Calculated properties

## one Li atom on a substrate-free 1T-ZrS2 single layer with an isolated S vacancy in the upper atomic plane of S, where the adatom comes to rest after approaching the upper face
r²SCAN+rVV10 results
remark: the spin state depends on the k-mesh
μ_Li (Hirshfeld): 0.00 μB
net magnetic moment (spin): 1 μB

## free-standing defect-free H-phase MoS2 monolayer with one Li adatom, at 4% biaxial tensile strain, at its adsorption site
r²SCAN+rVV10 results
remark: the spin state depends on the k-mesh
μ_Li (Hirshfeld): 0.00 μB
net magnetic moment (spin): 1 μB

## one Li atom on free-standing pristine monolayer GaS, where it lands
r²SCAN+rVV10 results
remark: the spin state depends on the k-mesh
μ_Li (Hirshfeld): 0.01 μB
net magnetic moment (spin): 1 μB

## single Li atom on freestanding monolayer 1H-MoSe2 with an O_Se substitutional defect in the upper face, where the adatom comes to rest after approaching the upper face
r²SCAN+rVV10 results
remark: the spin state depends on the k-mesh
μ_Li (Hirshfeld): 0.00 μB
net magnetic moment (spin): 1 μB

## single Li atom on Se-deficient freestanding monolayer 1T-HfSe2, with a closest pair of Se atoms removed from the top and bottom surfaces, transition state for permeation through the layer
r²SCAN+rVV10 results
remark: the spin state depends on the k-mesh
μ_Li (Hirshfeld): 0.03 μB
net magnetic moment (spin): 1 μB

## single Li adatom on a free-standing pristine 1T-SnS2 monolayer, at its adsorption site
r²SCAN+rVV10 results
remark: the spin state depends on the k-mesh
μ_Li (Hirshfeld): 0.01 μB
net magnetic moment (spin): 1 μB